First-principles data

## Ca<sub>2</sub>MnTiO<sub>6</sub> [P2<sub>1</sub>/c, no. 14]
r2SCAN+U results
energy above hull: 0.0 meV/atom
density: 4.32 g/cm³

## silver cyanide [R3m, no. 160]
r2SCAN and r2SCAN+rVV10 results
remark: signs depend on the cell's orientation
Pockels coefficient (r22): -1.29 pm/V
Pockels coefficient (r51): 1.04 pm/V
Pockels coefficient (r33): 0.25 pm/V
Pockels coefficient (r13): -0.20 pm/V